*Al(C2H5)F → *Al(C2H5) + *F on NiAl(100) (Al-terminated)
functional: r2SCAN+rVV10//rev-vdW-DF2
remark: the same calculation in rev-vdW-DF2 missed its lab check
reaction barrier measured from the adsorbed reactant: 0.49 eV

the reaction MoO2I2* → MoOI2* + O* on Mo(110) precovered with 7.1 CH3 per nm², 1.12 nm² cell
functional: r2SCAN+rVV10//rev-vdW-DF2
remark: the same calculation in rev-vdW-DF2 missed its lab check on clean surfaces' barriers; the saddle has no imaginary mode on a rigid slab
reaction barrier measured from the adsorbed reactant: 0.66 eV
E_TS relative to the gas-phase reactant: -3.31 eV
ΔE_a,app (covered − clean), with gas-phase reference states: 3.25 eV

ZrCl3* dissociation to ZrCl2* + Cl* on the (110) face of Al-terminated D0₂₃ (ZrAl3-type) ZrAl3
functional: r2SCAN+rVV10//rev-vdW-DF2
remark: the same calculation in rev-vdW-DF2 missed its lab check
reaction barrier measured from the adsorbed reactant: 0.43 eV

H2O(ads) → OH(ads) + H(ads) on Rh(211) at a Cl precoverage of 5.6 nm⁻², periodic surface cell of 1.07 square nanometres
functional: r2SCAN+rVV10//rev-vdW-DF2
remark: the same calculation in rev-vdW-DF2 missed its lab check on clean surfaces' barriers; the slab's lower magnetic state isn't used
reaction barrier measured from the adsorbed reactant: 1.23 eV
E_a,rev (from separately adsorbed products): 0.80 eV
E_TS relative to the gas-phase reactant: 0.31 eV
ΔE_a,app (covered − clean), with gas-phase reference states: 0.46 eV